{"formula": "Sr4Ni4Sb3AsN2", "sg": "P1", "xc": "HSE06", "calculated band gap [eV]": 0.00}
{"formula": "ordered Sc2Si1.5Ge0.5O7", "sg": "R-3m", "xc": "r2SCAN0", "calculated band gap [eV]": 6.57}
{"formula": "Nb3WMo2", "sg": "Cm", "case": "(010) face, 8.0 Å thick film", "xc": "r2SCAN", "calculated band gap [eV]": 0.00}
{"formula": "HfZrTaS6", "sg": "P312", "xc": "TM", "calculated band gap [eV]": 0.00}